Calculated properties

rVV10 gives In$_{2}$TeO$_{3}$ (space group Pma2) a D$_{calc}$ of 5.162 g/cm³, a ⟨d$_{NN}$⟩ of 2.106 Å, a cell length a of 10.97 Å, a b-axis lattice constant of 6.503 Å, a unit-cell edge length c of 3.655 Å and an average distance from the In site to the atoms in its nearest-neighbour shell of 2.453 Å.
SevenNet-l3i5 (machine-learned potential) gives MoFe$_{2}$Al (space group I4/mmm) (-1.5% (001) biaxial strain) a mean atomic volume of 12.5 Å³/atom.
PET-OMat-S (machine-learned potential) gives ordered In$_{0.25}$Ga$_{0.25}$Al$_{0.5}$P (space group Cm) a formation energy of -0.46 eV atom⁻¹.
PET-OMat-S (machine-learned potential) predicts that TaPtTe$_{4}$ (space group P2/m) (remark: doubtful: it includes the strain energy of another functional's geometry) has a formation energy of -0.22 eV atom⁻¹.
PBE predicts that Zr$_{2}$InC MAX phase has a formation energy of -0.76 eV atom⁻¹.
PET-OMat-S (machine-learned potential) predicts that ordered Ge$_{0.375}$Si$_{0.625}$ (space group Pm) (-0.8% uniaxial strain parallel to [100]) has a total energy per atom referenced to zero strain of 0.581 meV per atom and a uniaxial stress (tension positive) of -1.084 GPa.
SCAN predicts that 2H delafossite AuAlO$_{2}$ has a theoretical band-gap energy of 0.88 eV.
LDA predicts that NbCo2Al (space group P4/mmm) has a mean atomic volume of 12.2 Å³/atom.
SevenNet-l3i5 (machine-learned potential) gives ordered AgSbSe$_{1.75}$S$_{0.25}$ (space group R3m) a mean atomic volume of 23.9 Å³/atom.
PBEsol gives Ge$_{2}$Si (space group I4/mmm) a mean atomic volume of 17.4 Å³/atom.
PBEsol gives NbVO5 (space group Cm) (-3.6% biaxial strain in the (001) plane) a mean atomic volume of 12.6 Å³/atom.
r2SCAN predicts that CrNbN$_{2}$ (space group P4/mmm) has a density of electronic states g(E) within roughly 0.4 eV on either side of the Fermi level of 0.413 states/eV per atom, a spin polarization near E$_{F}$ of 7.04 % and a max. atomic spin moment m$_{s}$ of 2.853 μB.